First-principles data

* Si-I, S(Si)-C(Si) associate, charge +1, C3v symmetry, local vibrational mode: the only one, 2-fold degenerate: r2SCAN meta-GGA harmonic wavenumber 726 cm-1, harmonic wavenumber (64-site cell, one k-point) 725 cm-1, harmonic wavenumber (¹³C in place of ¹²C at the defect's C) 703 cm-1
* α-cristobalite SiO2(101) with 4.9 single silanols per nm², band of the scissor of SiH2 bonded to two O (one mode per cell) at the reacting site after the step O-SiH3* + H2O → O-SiH2(OH)* + H2 (earlier: SiH3(NiPr2) binds at O-H and loses NiPr2 as HNiPr2), 1.6 nm² cell: r²SCAN+rVV10 (remark: such values missed their lab check in r2SCAN+rVV10; the product may have lower forms) harmonic wavenumber 977 cm-1